Computed values

Compound & Symmetry & Functional & Orientationally averaged electronic relative permittivity ε$_r$,∞ & Static refractive index n(0) averaged over directions \\
\hline
Li$_2$RbPSe$_2$S$_2$ & Fmm2 & r2SCAN+D4 & 4.148 & 2.037 \\